Crystal; System; Theory; Remark; Result
amorphous In-Zn oxide (In:Zn = 1:2); "O atom (bonded to 2 In and 2 Zn; 3.94 Å from the defect) (the lower in coupling of 2 such) at an O vacancy holding two H (charge +2; as one H on metal and a hydroxyl; the missing O was bonded to 2 In and 2 Zn; nearest metals In at 2.1 Å, Zn at 2.1 Å, Zn at 2.4 Å, In at 2.8 Å and Zn at 3.0 Å)"; HSE06 on r2SCAN geometries; "such values missed their lab check; a learned potential made the glass"; NQCC C_Q for ¹⁷O -2.41 MHz
amorphous In-Ga oxide (In:Ga = 1:5); O atom (bonded to 1 In and 2 Ga at 1.84 to 2.12 Å), defect-free, quenched sample 4; LAK on r2SCAN geometries; "such values missed their lab check; a learned potential made the glass"; NQCC C_Q for ¹⁷O 5.05 MHz
amorphous In-Zn oxide (In:Zn = 1:3); "O atom (bonded to 3 In and 1 Zn; 2.75 Å from the defect) at interstitial H (charge +1; as a hydroxyl; nearest metals Zn at 2.2 Å, Zn at 2.5 Å, In at 2.7 Å, In at 2.8 Å and Zn at 2.8 Å)"; LAK on r2SCAN geometries; "such values missed their lab check; a learned potential made the glass"; NQCC C_Q for ¹⁷O 2.02 MHz
amorphous In-Ga-Zn oxide (In:Ga:Zn = 2:1:3); "O atom (bonded to 2 In and 2 Zn; 2.59 Å from the defect) at interstitial H (charge -1; as a hydroxyl; nearest metals Zn at 2.5 Å, In at 2.5 Å, Zn at 2.5 Å, Zn at 2.6 Å and In at 2.7 Å)"; HSE06 on r2SCAN geometries; "such values missed their lab check; a learned potential made the glass; it may ionize in a larger cell; metals trap two of the electrons, and in HSE06 such forms are almost never as stable as charge +1"; NQCC C_Q for ¹⁷O -1.68 MHz
amorphous indium-zinc oxide (2:1 In:Zn); "O atom (bonded to 3 In and 1 Zn; 3.54 Å from the defect) at interstitial H (charge +1; as a hydroxyl; nearest metals In at 2.6 Å, In at 2.7 Å, In at 2.7 Å, Zn at 2.8 Å and In at 2.9 Å)"; HSE06 on r2SCAN geometries; "such values missed their lab check; a learned potential made the glass; includes a lasting rearrangement of the glass"; NQCC C_Q for ¹⁷O 1.32 MHz
amorphous gallium-zinc oxide (1:5 Ga:Zn); "O atom (bonded to 1 Ga and 2 Zn; 3.37 Å from the defect) at an O vacancy holding two H (charge +2; as one H on metal and a hydroxyl; the missing O was bonded to 2 Ga and 1 Zn; nearest metals Ga at 1.7 Å, Zn at 2.0 Å, Ga at 2.9 Å, Zn at 3.0 Å and Ga at 3.3 Å)"; r2SCAN; "such values missed their lab check; a learned potential made the glass"; "NQCC C_Q for ¹⁷O -4.66 MHz; asymmetry parameter η of the electric field gradient tensor 0.82"
amorphous gallium-zinc oxide (5:1 Ga:Zn); O atom (bonded to 2 Ga and 2 Zn at 1.82 to 2.29 Å), sample 3, generated by quenching, no defect introduced; r2SCAN with semicore states; "such values missed their lab check; a learned potential made the glass; the sign means little, as η is near 1"; NQCC C_Q for ¹⁷O -3.38 MHz
amorphous In2O3; "O atom (bonded to 3 In; 3.43 Å from the defect) at an O vacancy (charge +2; the missing O was bonded to 3 In; nearest metals In at 2.2 Å, In at 2.3 Å, In at 2.4 Å, In at 3.1 Å and In at 3.2 Å)"; HSE06 on r2SCAN geometries; "such values missed their lab check; a learned potential made the glass"; NQCC C_Q for ¹⁷O 4.69 MHz
amorphous In-Ga oxide (In:Ga = 3:1); O atom (bonded to 3 In and 1 Ga at 1.84 to 2.52 Å), defect-free, quenched sample 5; LAK on r2SCAN geometries; "such values missed their lab check; a learned potential made the glass; the sign means little, as η is near 1"; NQCC C_Q for ¹⁷O -3.31 MHz
amorphous In-Ga-Zn oxide (In:Ga:Zn = 2:3:1); "O atom (bonded to 2 In, 1 Ga and 1 Zn; to 2 In and 1 Zn without the defect; 3.14 Å from the defect) at an O vacancy (charge +2; the missing O was bonded to 3 In; nearest metals In at 2.2 Å, In at 2.4 Å, In at 2.7 Å, Ga at 2.8 Å and Zn at 3.3 Å)"; r2SCAN; "such values missed their lab check; a learned potential made the glass; the sign means little, as η is near 1"; "NQCC C_Q for ¹⁷O -2.88 MHz; asymmetry parameter η of the electric field gradient tensor 0.98"
amorphous indium gallium zinc oxide with an atomic ratio of In:Ga:Zn = 1:3:6; "O atom (bonded to 2 In and 1 Ga; 3.08 Å from the defect) at an O vacancy holding one H (charge -1; as H on metal; the missing O was bonded to 1 In, 1 Ga and 2 Zn; nearest metals Zn at 1.5 Å, Ga at 1.7 Å, Zn at 2.0 Å, In at 2.6 Å and Ga at 3.5 Å)"; HSE06 on r2SCAN geometries; "such values missed their lab check; a learned potential made the glass; metals trap two of the electrons, and in HSE06 such forms are almost never as stable as charge +1"; NQCC C_Q for ¹⁷O 2.20 MHz
amorphous indium gallium zinc oxide with an atomic ratio of In:Ga:Zn = 1:2:1; "O atom (bonded to 1 In and 3 Ga; to 1 In and 2 Ga without the defect; 2.59 Å from the defect) at an O vacancy with one H 3.9 Å away (charge -1; as H on metal; the missing O was bonded to 1 In and 2 Ga; the metals nearest to the vacant site are In at 1.4 Å, Ga at 1.7 Å, Zn at 2.2 Å, Ga at 2.8 Å and Zn at 3.6 Å)"; HSE06 on r2SCAN geometries; "such values missed their lab check; a learned potential made the glass; metals trap two of the electrons, and in HSE06 such forms are almost never as stable as charge +1; the sign means little, as η is near 1"; NQCC C_Q for ¹⁷O 3.06 MHz